antiparallel bilayer of H-MoTe2 in AbA AcA stacking, stacking notation starts at the bottom, capitals mark anions by r²SCAN+rVV10 (remark: not checked against measurements) -> total energy minus that of the AbA BaB stacking sequence 91.81 meV per unit cell, vertical separation between the closest atomic planes of neighboring layers 4.234 Å
H-WSTe/WSe₂ van der Waals bilayer with AbA CbC stacking (Janus monolayer on top, ordered S-W-Te upward), stacking listed bottom to top, anions in uppercase, layers strained to a common in-plane lattice constant by RPA@PBEsol on r²SCAN+rVV10 geometries (remark: not checked against measurements; sensitive to the layer spacing, which this method didn't relax) -> total energy minus that of the AbA BaB stacking sequence 12.41 meV per unit cell